| crystal | space group | functional | mean Bader atomic volume of potassium [Å³] | mean Bader atomic volume of hafnium [Å³] | mean Bader atomic volume of arsenic [Å³] | mean Bader atomic volume of oxygen [Å³] |
|---|---|---|---|---|---|---|
| As3Hf2KO12 | R-3c | r²SCAN | 21.6 | 9.9 | 7.8 | 17.7 |